First-principles data

* CdNaAs (Pnma), (001) facet, film thickness 16.0 Å: PET-MAD-S 1.6 (machine-learned potential) surface energy 0.54 J/m²
* Bi2Sb2S2Te3Se (Cm): SCAN (remark: doubtful: it includes the strain energy of another functional's geometry) energy of mixing from BiSbSTe2 and BiSbSSe2 in the Cm structure 10.44 meV/atom
* CaZn2Si2 (I4/mmm), Al substituting for Si, 1 in 10: DFT (r2SCAN) lattice constant a 4.194 Å, lattice constant c 10.24 Å, mean distance from the doped site to its 5 nearest neighbours 2.510 Å, change in volume per atom 0.705 %
* In3S4 (I41/amd), In-site vanadium (6-fold site), 1 out of 12: DFT (PBEsol) lattice constant a 7.687 Å, lattice constant c 10.92 Å, mean distance from the doped site to its 6 nearest neighbours 2.438 Å, change in volume per atom -2.677 %
* FeRh6Pt (P4/mmm), Au substituting for Fe, 1 in 4: PBEsol+DMFT largest lasting moment of a d shell in the paramagnet 2.491 μB, largest instantaneous moment of a d shell 2.793 μB
* PtSn3S7Se (Cm), S-site Sb (Sb(S)) (site 4 of 5), 1 out of 14: DFT-LDA calculated gap between filled and empty levels 0.000 eV
* InNiRuZr (F-43m): DFT (r2SCAN) lattice constant a 6.382 Å, density 9.348 g/cm³, mean distance to the nearest neighbour 2.763 Å, shortest distance between two atoms 2.763 Å
* AgRh3Ba8 (R-3m), neutral Ba vacancy (V(Ba)) (next to 3 Rh), simulation box of 24 atoms: r2SCAN+SOC density of states within about 0.4 eV of the Fermi level 0.658 states/eV per atom
* Ti3Rh2Pd (P4/mmm): r2SCAN+rVV10 formation energy -0.70 eV per atom
* FeKAs (P4/nmm): DFT (PBEsol) density of states within about 0.4 eV of the Fermi level 0.923 states/eV per atom, spin polarisation near the Fermi level -21.28 %, largest spin moment on one atom 0.289 μB
* ruthenium monoboride (P63/mmc), (10-10) facet, film thickness 7.4 Å: SG4 (remark: doubtful: it includes the strain energy of another functional's geometry) surface energy 2.56 J/m²
* Al5Ni2Co2Rh (P4/mmm), (110) facet, film thickness 4.0 Å: DFT (PBEsol) surface energy 2.19 J/m²
* AlRuMnTi (F-43m), (110) facet, film thickness 6.3 Å: WC (remark: doubtful: it includes the strain energy of another functional's geometry) surface energy 2.49 J/m²
* Ni2CuAl (I4/mmm): DFT (PBEsol) lowest optical phonon at the zone centre (negative if imaginary) 197.5 cm⁻¹
* SnTe3 (P4/mmm), (110) facet, film thickness 9.4 Å: MS-PBEl (remark: doubtful: it includes the strain energy of another functional's geometry) surface energy 0.13 J/m²
* YbAu2Si2 (I4/mmm), (100) surface, 8.5 Å film: hybrid DFT (HSE06) calculated band gap 0.00 eV